DFT results

At the DFT-PBEsol level, potassium hexafluorotantalate [#148] (on the lattice of TlTaF6) shows an average nearest-neighbor distance of 2.022 Å and a ⟨d⟩ from the K site to its 6 NNs of 2.790 Å.
At the DFT-r2SCAN level, TiZn₂ [#189] (on the lattice of ScZn2) shows an average nearest-neighbor distance of 2.658 Å and a ⟨d⟩ from the Ti site to its 11 NNs of 2.921 Å.
At the DFT-r2SCAN level, CaPd₃B [#99] (+1.5% shear strain between [001] and [110]) shows an average nearest-neighbor distance of 2.265 Å, a minimum distance from Ca to its nearest neighbors of 2.883 Å and a d_max from Ca to its first coordination shell of 3.290 Å.
According to DFT-HSE06, aluminum antimonate [#63] (on the lattice of AlAsO4) has an average nearest-neighbor distance of 1.837 Å and a ⟨d⟩ from the Sb site to its 4 NNs of 1.867 Å.
According to DFT-PBEsol, SrNi₂As₂ [#139] (+3% biaxial strain in the (100) plane, other dimensions held) has an average nearest-neighbor distance of 2.539 Å, a minimum distance from Sr to its nearest neighbors of 3.306 Å and a d_max from Sr to its first coordination shell of 4.234 Å.
At the DFT-r2SCAN level, HfZr₃Cu₂ [#99] (on the lattice of HfZr3Au2) shows an average nearest-neighbor distance of 2.932 Å and a ⟨d⟩ from the Cu site to its 12 NNs of 3.058 Å.
At the r2SCAN+rVV10 level, TeO2F2 [Pmm2] (on the lattice of WO2F2) shows an average nearest-neighbor distance of 1.876 Å and a ⟨d⟩ from the Te site to its 4 NNs of 1.879 Å.
According to DFT-r2SCAN, PbSi3Ge4 [R3m] (-2.25% biaxial strain in the (0001) plane, other dimensions held) has an average nearest-neighbor distance of 2.408 Å, a minimum distance from Si to its nearest neighbors of 2.353 Å and a d_max from Si to its first coordination shell of 2.407 Å.